Calculated properties

Q: What does PBEsol give for Co at an interstitial site in wurtzite AlN (charge state +1, 2 unpaired electrons)?
A: The d(Co–N) for the 3 closest N atoms is 2.04 Å, the radial force constant k_r between Co and each of its 3 nearest N neighbours is 7.1 eV/Å², the d(Co–Al) for the 3 closest Al atoms is 2.23 Å, the radial force constant k_r between Co and each of its 3 nearest Al neighbours is 8.8 eV/Å², the distance from Co to each of its 4th through 6th closest N neighbors is 2.37 Å and the Co–N stretching force constant for the 4th to 6th nearest N atoms is 0.2 eV/Å².